Calculated properties

Compound	Symmetry	Theory	Result
Ba2 Sb3 Zn2	I4/mmm	r²SCAN+rVV10	formation enthalpy -0.73 eV/atom
ThNi2H2	P6/mmm	r2SCAN meta-GGA	magnetization M 0.00 Bohr magnetons per atom